Simulation summary

Task: estimate the r²SCAN+rVV10 result for a single W adatom on the Ru(0001) surface whose outermost layer is one-quarter Sb (remark: this method missed its lab check on metal adatoms; the adatom is metastable, as it's lower once it enters or rearranges the surface; the program warned about an electronic state; the slab's magnetism may be an artefact; the added element's arrangement is assumed).
Answer: E_ad, free-atom reference (negative for exothermic adsorption) -5.766 eV